Calculated properties

beta-Ga2O3 [C2/m], Zn on Ga's site next to a vacancy of O, charge 0, spin 1/2, on the O site with 3 Ga at a mean 1.91 Å and the Ga site with 6 O at a mean 2.00 Å, about C1 symmetry, nucleus: Ga with 3 O at 1.84 to 1.88 Å, with the most spin
functional: PBEsol on HSE06 geometries
remark: this charge is never the stable one; the isotropic part lacks core polarization
⁶⁹Ga isotropic hyperfine coupling: 2071 MHz
anisotropic part (A∥ − a$_{iso}$)/2 of the ⁶⁹Ga hyperfine interaction: 60.7 MHz

wurtzite AlN(0001) film sandwiched between two Pt(111) electrodes under short-circuit boundary conditions, 8 cation planes thick, fcc Pt strained to fit the film, abrupt single-domain model, with 1/3 H added for each outermost cation at its top interface, at the top electrode
functional: PBEsol with a finer k-mesh on r2SCAN+rVV10 geometries
remark: the same calculation in r2SCAN+rVV10 missed its lab check; an electrode reconstructed; includes any change in the interface's bonding
switching-induced shift of the electron injection barrier (P away from minus toward the electrode): 0.05 eV

clean GaAs(110), C atom (bonded to 3 F and C; C-F 1.33 to 1.36 Å, C-C 1.53 Å) of intact adsorbed hexafluoroacetylacetone (enol), adsorbate coverage of 0.74 per nm²
functional: r2SCAN on r2SCAN+rVV10 geometries
ground-state QTAIM charge of C: 1.85 e

amorphous Ga-Zn-O with Ga:Zn = 1:2, O atom (neighbours Ga at 1.83 Å (which has 3 O), Ga at 1.88 Å (5 O), Zn at 2.01 Å (4 O); 2.88 Å from the defect) at an O vacancy holding one H (charge 0; as H on metal; the missing O was bonded to 3 Ga; nearest metals Ga at 1.7 Å, Ga at 1.9 Å, Ga at 2.3 Å, Zn at 3.4 Å and Zn at 3.7 Å)
functional: LAK on r2SCAN geometries
remark: a learned potential made the glass; it may ionize in a larger cell; this form is never the stable one in HSE06
N$_s$↑ − N$_s$↓ in the atom's PAW sphere: 0.010 electrons
p contribution to the atom's net spin in its projector augmented-wave (PAW) sphere: 0.040 electrons

InAs (F-43m) with Hg on 3.12% of the In sites (5.6×10²⁰ cm⁻³), periodic array of neutral dopants, at the undoped r2SCAN+rVV10 lattice
functional: r2SCAN
remark: not checked against measurements
difference in Fermi level depth in the valence band (with SOC minus without, undoped host, rigid bands, equal hole count): 0.095 eV

Si2Cl6 adsorbed on Ge(100)-(2×1), with one H on each dimer atom, coverage 0.78 per nm², intact
functional: r2SCAN+rVV10
surface deformation energy: 0.02 eV
molecular deformation energy on adsorption: 0.09 eV
E$_{int}$ between the deformed adsorbate and surface: -0.60 eV
nonlocal vdW term of the adsorption energy: -0.47 eV

interstitial W in amorphous GeS$_2$, charge state q = +1, electron chemical potential at midgap, average over the cells' most stable sites
functional: DD-PBE0 on r2SCAN geometries
remark: not checked against measurements; a learned potential made the glass; charge or spin leaves the guest in some cells; the guest binds to a flaw of the glass in some cells; an electronic state is unsure
solution energy (atomic W reference): -7.88 eV

amorphous In-Ga-Zn-O (In:Ga:Zn = 1:3:6), Ga atom (bonded to 4 O; 2.56 Å from the defect) at interstitial H (charge +1; as a hydroxyl; nearest metals Zn at 2.3 Å, Ga at 2.5 Å, Ga at 2.6 Å, Zn at 2.7 Å and Ga at 3.1 Å)
functional: r2SCAN
remark: such values missed their lab check; a learned potential made the glass
C_Q(⁷¹Ga): -9.2 MHz
electric field gradient asymmetry parameter: 0.23

O interstitial (O_i) near the interface, m-HfO$_2$(001) on a-SiO$_2$, 2.3 Å into the monoclinic HfO2 from interface 2, bonded to 3 Hf at charge 0, bonded to 3 Hf at charge -2
functional: r2SCAN
remark: one site in one model; the defect moves or rebonds away from this site; its depth differs with its charge; the same calculation in HSE06 missed its lab check
effective correlation energy U for defect charge q = -1: -0.04 eV

rutile germania, Tc$_{\mathrm{Ge}}$, overall spin moment 2 μB when the defect charge is +1, 3 μB when it is 0
functional: r2SCAN
remark: such values missed their lab check
spectral width of the emission at T = 0 K (e⁻ capture, initial q = +1): 0.59 eV

reaction Co(acac)3* → Co(CH3C(O)CHC(CH2)O)(acac)2* + H* on Si-terminated CoSi2(111) precovered with 16.1 Si per nm², 1.49 nm² cell, acac: acetylacetonate
functional: harmonic transition-state theory on RPBE//rev-vdW-DF2
remark: may be too fast, as any rise to the separated fragments isn't counted
log10 of the probability of reaction per surface impingement from the gas at 300 °C: -37.4

monoclinic zirconium dioxide, Ta$_{\mathrm{Zr}}$-Mg$_{\mathrm{Zr}}$, charge -2, spin 1/2, about C1 symmetry, nucleus: O with 1 Ta at 2.02 Å and 2 Zr at 2.09 to 2.14 Å, 2.02 Å from the atom with the most spin
functional: HSE06
smallest-magnitude principal value of the ¹⁷O hyperfine tensor: -1.57 MHz
¹⁷O A-tensor eigenvalue of intermediate magnitude: 5.60 MHz
principal component of A(¹⁷O) with the largest absolute value: 7.57 MHz
core-polarisation term of the isotropic ¹⁷O HFCC: 0.18 MHz